Computed values

When OsCl4 in #65 is calculated with DFT-HSE06, the calculated smallest direct band-gap energy Eg,dir is 2.09 eV.